| crystal | space group | system | theory | remark | result |
|---|---|---|---|---|---|
| Pd | Fm3̄m | interstitial S, in equilibrium with S₂ at 1 bar, compound phases excluded | PBEsol on rescaled r²SCAN geometries | not checked against measurements; run without spin, though r2SCAN would give the crystal moments; beyond the dilute limit, so only a formal value | log10 of the equilibrium concentration of dissolved S in atoms per host atom at 100 °C 1.8; log10 of the equilibrium concentration of dissolved S in atoms per host atom at 400 °C -1.3 |
| Cu | Fm3̄m | S bound to a monovacancy, equilibrated vacancies, P_H₂S = P_H₂ = 1 bar, provided no compound phase forms | RPBE on rescaled r²SCAN geometries | not checked against measurements | log10 of the equilibrium concentration of dissolved S in atoms per host atom at 100 °C -16.2; log10 of the equilibrium concentration of dissolved S in atoms per host atom at 400 °C -9.6; log10 of the equilibrium concentration of dissolved S in atoms per host atom at 800 °C -6.4 |